crystal	symmetry	case	method	remark	substitutional energy [eV]
orthorhombic Hg3ZnS2Se2	Pmm2, orthorhombic	As_Se, 1 in 8	HSE06	doubtful: it includes the strain energy of another functional's geometry	1.85